Calculations on K3FeSe3 in P21/c with r2SCAN yield a mean field temperature of 619 K, a Curie Weiss temperature of -657 K and a magnon bandwidth of 28 meV.